First-principles data

[r2SCAN] weissbergite (thallium antimony disulfide): heat of formation = -0.42 eV per atom